[r2SCAN] AlPdCu5La2 (Cm, monoclinic): ρ_calc = 7.599 g cm⁻³, mean nearest-neighbour (NN) spacing = 2.622 Å, unit-cell edge length a = 9.794 Å, lattice parameter b = 5.519 Å, lattice parameter c = 5.895 Å, angle β between the conventional lattice vectors a and c = 90.46 °
[r²SCAN+rVV10] Co3Ti2Y (P4/mmm, tetragonal), (110) face, slab thickness = 10.5 Å: calculated bandgap energy = 0.00 eV
[rVV10] SnCd2Br6 (C2/m, monoclinic): bulk modulus B_0 = 21 GPa
[r2SCAN] Al4NP3 (R3m, rhombohedral), antimony-for-phosphorus substitution (Sb_P) (site 3 of 3), site fraction 1/12: substitutional energy = 2.24 eV
[HSE06+D3(BJ)] PdTaTe5 (Cmcm, orthorhombic) (remark: doubtful: it includes the strain energy of another functional's geometry): formation energy = -0.38 eV/atom
[HSE06] MgY3Ir2RhZn2 (Amm2), (010) surface, 18.5 Å film (remark: doubtful: it includes the strain energy of another functional's geometry): γ_surf = 1.43 J/m2
[HSE06] Bi2ZnF8 (C2/m, monoclinic), chlorine-for-fluorine substitution (Cl_F) (next to 1 Bi and 1 Zn), site fraction 1/32: lattice parameter b = 7.280 Å, average of the 2 shortest interatomic distances from the doping site = 2.469 Å
[r²SCAN+SOC] ordered Zr0.5Ti0.5PtSi (Pmc21, orthorhombic), (010) face, slab thickness = 7.4 Å: N(E) within ~0.2 eV of E_F = 0.787 states/eV per atom
[HSE06] La6SiP2Se3 (C2/m, monoclinic), neutral hydrogen interstitial (H_i), supercell of 36 atoms: N(E) within ~0.4 eV of E_F = 0.283 states/eV per atom
[PBEsol] Ru7Ba2O18 (P-1, triclinic), manganese-for-ruthenium substitution (Mn_Ru) (site 3 of 4), site fraction 1/7 (remark: doubtful): N(E) within ~0.4 eV of E_F = 0.598 states/eV per atom, spin polarisation in the vicinity of the Fermi level = 4.11 %, net spin magnetic moment per cell = 0.503 Bohr magnetons, maximum local spin moment = 1.887 Bohr magnetons
[SG4] RhFeTa4, slab cut parallel to the (101) plane, ca. 8 Å thick: N(E) within ~0.2 eV of E_F = 1.143 states/eV per atom
[r2SCAN] Cd6Se5Te (P31m): harmonic average of the effective mass of holes over crystal directions = 0.265 mₑ